C22H28MnN4O6 (#2); r2SCAN+rVV10; ratio of bulk to shear moduli (K/G): 2.74; longitudinal sound velocity: 4.50 km/s; vt: 2.23 km/s; vm: 2.50 km/s; Debye temperature TD: 362 K; glass limit of κ_lat: 1.2 W/m-K
aragonite-type strontium carbonate; HSE06; calculated bandgap: 6.5 eV
SrCo4As12 (Im-3); r²SCAN; B0: 114 GPa
Sc2Hf2BiSb (I4mm); r²SCAN; G: 41.6 GPa; E-modulus: 108 GPa; ν: 0.30; crystal density: 9.25 g/cm3; modulus of hydrostatic compression: 88.9 GPa; universal elastic anisotropy (AU): 0.57
Rh2Zn6Ga (C2/m); r²SCAN; elastic constant C11: 179 GPa; elastic constant C12: 97.5 GPa; elastic constant C13: 109 GPa; elastic constant C22: 184 GPa; elastic constant C23: 136 GPa; elastic constant C33: 169 GPa
MoCoP2 (#194); r²SCAN; reflectance dip wavelength: 520 nm; reflectance at the dip: 43 %
K2BaPu2O7 (#139); r2SCAN+U; calculated bandgap: 1.6 eV
TiVFe2 (#225); r²SCAN; 400–700 nm absorption cross section per volume of a sphere in water in the small-particle limit: 13 μm²/μm³; 700–1350 nm absorption cross section per volume of a sphere in water in the small-particle limit: 5.3 μm²/μm³
Ca2Ag2Ga (#71); r²SCAN; Ca 3d partial density of states at the Fermi level per eV per Ca atom: 0.33; Ag 4d partial density of states at the Fermi level per eV per Ag atom: 0.045; Ga 4s partial density of states at the Fermi level per eV per Ga atom: 0.030; Ga 4p partial density of states at the Fermi level per eV per Ga atom: 0.76
Sr2AuBi2 (C2/m); r2SCAN+rVV10; elastic constant C44: 26.8 GPa; elastic constant C55: 11.4 GPa; elastic constant C66: 17.8 GPa; elastic constant C15: -3.6 GPa; elastic constant C25: -4.4 GPa; elastic constant C35: -6.1 GPa
Rh2MnSb (#139); r²SCAN; interband contribution to ε2 at 3 eV: 15; interband contribution to ε2 at 5 eV: 7.9
Hf2TiTaN (P4/mmm); r²SCAN; mean imaginary dielectric constant ε₂ due to interband transitions at wavelengths of 800 to 2500 nm: 32
Sc4CoPt3 (#47); r²SCAN; ΔEf: -1.1 eV/atom
RbCuHgSe2 (P2/c); r2SCAN+rVV10; formation energy relative to the convex hull: 63 meV atom⁻¹; atomisation energy per atom: 2.81 eV/atom; crystal density: 6.17 g/cm3; formation energy per atom including spin-orbit coupling: -0.587 eV/atom
MoAuAl2 (P4/mmm); r²SCAN; nearest-neighbour bond length d(Au–Al): 2.72 Å; nearest-neighbour bond length d(Mo–Al): 2.72 Å
Sc3Zr3MnTe2 (P-62m); r²SCAN; 400–700 nm absorption cross section per volume of a sphere in water in the small-particle limit: 16 μm²/μm³; 700–1350 nm absorption cross section per volume of a sphere in water in the small-particle limit: 5.2 μm²/μm³
La2PdAu (#26); r²SCAN; 5d-projected electron count per Au site in the occupied bands: 9.5; occupied Au 5d band center relative to the Fermi level: -5.19 eV
Hf3VP4 (#156); r²SCAN; product of resistivity and electron mean free path along the least favourable axis: 70.6 ×10⁻¹⁶ Ω m²
Cs3CePa3Se8 (R-3m); r2SCAN+rVV10; product of resistivity and electron mean free path along the least favourable axis: 165 ×10⁻¹⁶ Ω m²; transport spin polarisation: 100 %
V2RuN (#194); r²SCAN; density of states at the Fermi level: 0.57 per eV per atom
Sr3Ge2As4 (#14); r2SCAN+rVV10; formation energy relative to the convex hull: 0.0 meV atom⁻¹; atomisation energy per atom: 3.88 eV/atom; crystal density: 4.81 g/cm3
Sb2OSe2 (#12); r2SCAN+rVV10; density-of-states mass md* for holes: 4.0 m_0; effective density of states in the valence band at 300 K: 2e+20 cm^-3; ΔE(VB1–VB2): 0.06 eV
ordered SnTe0.5Se1.5 (#31); r2SCAN+rVV10; mean atomic volume: 28 Å³/atom
BiZnO2F (#99); r²SCAN; calculated direct gap Eg^dir: 2.95 eV; calculated band-gap energy (incl. SOC): 1.34 eV